Simulation summary

compound; symmetry; functional; electronic density of states at the Fermi level N(EF) [per eV per atom]
Al21Pt8; #88; r²SCAN; 0.21
Co8LaP5; #59; r²SCAN; 0.41
BiSc4AsTe2; #10; r²SCAN; 0.54
ZnRhNi3; #11; r²SCAN; 0.87
AlMgF6; #225; r²SCAN; 0.62
Al5AgPtCa; #44; r²SCAN; 0.25
Ga3Pd2RhMg3; #189; r²SCAN; 0.36
In2Fe3La12; #139; r²SCAN; 0.89